Within harmonic transition-state theory on r²SCAN+rVV10//rev-vdW-DF2, the reaction Ru(C6H6)(chd)* → Ru(cyclo[CH2CHCHCHCHCH])(C6H6)* + H* on Al-terminated RuAl(100) precovered with 22.3 Ru per nm² (1.61 nm² cell, chd: 1,3-cyclohexadiene) (remark: the same calculation in rev-vdW-DF2 missed its lab check on clean surfaces' barriers; the barrier may be far too high, as the path may not begin at the reactant's lowest pose; the saddle has no imaginary mode on a rigid slab; the program warned about an electronic state; the search may have missed a lower arrangement of the layer; DFT didn't follow the whole path; may be too fast, as any rise to the separated fragments isn't counted) is found to have a log10 γ at 300 °C, γ = reaction probability per gas-surface collision of 0.0. the reaction OCHC(C)CHO* → CCCHO* + HCO* on Ir(100) was studied in rev-vdW-DF2 (remark: this method missed its lab check), where its activation energy from the adsorbed reactant equals 0.98 eV. Within PBEsol on r²SCAN+rVV10 geometries, a shorted capacitor of polar (Pca21) Hf0.5Zr0.5O2 (111) between Ru(0001) electrodes (6 cation planes thick, ordered alloy, hcp Ru strained to fit the film, abrupt single-domain model, polarization counted from cubic fluorite, with Zn in place of all the outermost cations and 1 O removed for each outermost cation at its top interface, at the top electrode) (remark: the same calculation in r2SCAN+rVV10 missed its lab check; includes any change in the interface's bonding) is found to have a Φn(P away from electrode) − Φn(P toward electrode) of 0.30 eV. The reaction Si-O-H* + Ti(OMe)4 → Si-O-Ti(OMe)3* + MeOH (next cycle's ligand exchange; following O-H* + SiCl4 → O-SiCl3* + HCl and then O-SiCl3* + H2O → O-SiCl2(OH)* + HCl and then O-SiCl2(OH)* + H2O → O-SiCl(OH)2* + HCl and then O-SiCl(OH)2* + H2O → O-Si(OH)3* + HCl; the grafted Si is bonded to one O of the surface) on α-cristobalite SiO2(101) with 4.9 single silanols per nm² (1.63 nm² cell) was studied in rev-vdW-DF2//r²SCAN+rVV10 (remark: not checked against measurements), where its pre-reaction adsorption energy (negative = energetically favorable) equals -1.13 eV, its reaction energy from separated reactants to separated products equals -0.52 eV, its final-state energy with the by-product desorbed, referenced to the isolated reactants (best site found) equals -0.68 eV, its reaction energy ΔEr before product desorption, referenced to the separated reactants equals -1.19 eV and its desorption energy of the gaseous byproduct equals 0.68 eV. The removal of one surface atom as H2O(g) on hydroxylated monoclinic ZrO2(001), with 7.5 bridging OH per nm², after adsorbing 5.6 HCl per nm² (1.07 nm² cell) was studied in RPBE//r²SCAN+rVV10 (remark: not checked against measurements; a rebuilt layer, which a real surface needn't reach; an upper bound), where its E_removal (easiest site found, any ligands from the surface) equals 0.70 eV. Within binary-encounter-Bethe (BEB) theory on G0W0 levels//ωB97X-D3(BJ), gaseous InMe2(NC4H8) (name: dimethyl(pyrrolidino)indium) (remark: not checked against measurements) is found to have an incident electron energy at maximum ionization cross section of 72 eV. Within HSE06-D3(BJ)//r²SCAN+rVV10 with a ωB97M-V cluster correction, the etch step (*Ge)SiI3 + H2O(g) → *GeH + SiI3(OH)(g) (H2O breaking the last Si-Ge back bond) on slab of Ge(111) whose top-layer atoms are each capped with one H (A_cell = 1.25 nm²) (remark: r2SCAN+rVV10 missed its lab check on barriers) is found to have a reaction barrier measured from the adsorbed initial state of 1.90 eV, a ΔE‡ measured from the separated reactants of 1.70 eV, an E(TS) − E(adsorbed products) of 2.29 eV and a max(E_later − E_earlier) over all pairs of states on the reaction pathway, desorption included of 1.90 eV. Within r²SCAN+rVV10, one triplet O2 molecule in Hf2Si2O5N2 with an amorphous structure (at the bottleneck of one simulation cell, centered 1.77 Å from the nearest atom of the unperturbed glass, shortest guest–host contact O···O 2.32 Å) (remark: not checked against measurements; a learned potential made the glass; bonds of the glass change; the search can miss sites where the gas takes an electron or reacts; for the intact gas, which may also react with the glass; what the saddle joins is unconfirmed; the top is approximate, as no saddle converged) is found to have a percolation barrier for permeation through the glass, measured from the free gas of 2.63 eV, an Ea for diffusion (highest transition state on the easiest route through the glass vs. the most stable site) of 2.71 eV and a permeation-barrier zero-point correction ΔE_ZPE of 0.06 eV.